Calculated properties

We ran HSE06 on r2SCAN geometries on an O atom (bonded to 2 Ga and 1 Zn at 1.84 to 2.05 Å) in amorphous InGaZnO₄ with a low mass density of 5.53 g cm⁻³ (defect-free, quenched sample 4) (remark: such values missed their lab check; a learned potential made the glass) and found that its ¹⁷O quadrupole coupling constant (C_Q) is 4.93 MHz.